Calculated properties

At the PBE+D4 level, monoclinic Cd₃ZnTe₂Se₂ (No. 6) (ε_biax = -1.5% in the (001) plane) shows a hole mass (harmonic mean over directions) of 0.162 m_e. At the DFT-PBEsol level, InGaO3 (R3c) (+4.5% uniaxial strain along [0001], other dimensions held) shows a mean distance to the nearest neighbour of 1.993 Å, a shortest distance from Ga to its first shell of neighbours of 1.956 Å and a longest distance from Ga to its first shell of neighbours of 2.164 Å. According to DFT-PBE, MgSb2O6 (P-421m) has an energy relative to the P42/mnm order of 127.6 meV/atom. At the DFT (LDA) level, rock-salt barium oxide (pressure: 2 GPa) shows a volume of 19.9 Å³ per atom. According to rev-vdW-DF2, rhombohedral GeBi₂Sb₂I₂ (No. 166) (-2.4% biaxial strain in (0001), no Poisson relaxation) (remark: doubtful: the gap is so narrow that the bands may be inverted) has an electron effective mass of 0.07 electron masses. At the DFT (LDA) level, hexagonal InBN₂ (No. 189) shows an electron effective mass of 0.24 electron masses. According to PBE0, Mg2SiO4 (P-3m1) has a computed band gap of 7.34 eV. As measured, Mg2SiO4 (forsterite, olivine, Pnma) has a band gap of 8.8 eV (approximate). At the DFT-PBE level, orthorhombic MoWO₆ (No. 38) (ε_biax = +0.8% in the (001) plane) shows a volume of 14.5 Å³ per atom. At the DFT-PBE level, monoclinic YLuSi₂O₇ (No. 5) (+0.8% [001] uniaxial strain) shows an electron effective mass of 0.50 electron masses. According to PET-MAD-S 1.6 (machine-learned potential), monoclinic CuIn₄ (No. 12) (pressure: 6 GPa) has a volume of 20.5 Å³ per atom. According to rev-vdW-DF2, AlB2-type titanium diboride has a lowest optical phonon at the zone centre (negative if imaginary) of 514.0 cm⁻¹. At the DFT-r2SCAN level, rhombohedral Cs₂Mn₃SnF₁₂ (No. 166) shows a largest spin moment on one atom of 4.610 μB. According to HSEsol, a freestanding sheet of MoSSe has a computed smallest direct gap of 2.262 eV. According to DFT-PBEsol, orthorhombic Sr₂LaNbO₆ (No. 25) has a longest distance from O to its first shell of neighbours of 2.359 Å. At the DFT-PBEsol level, orthorhombic GeSi₂O₆ (No. 21) (ε_biax = +0.8% in the (001) plane) shows a computed band gap of 4.62 eV. According to GFN1-xTB (tight binding), Co3NiSi8 (Cmmm) (+1.6% biaxial strain in the (001) plane) has a volume of 14.1 Å³ per atom.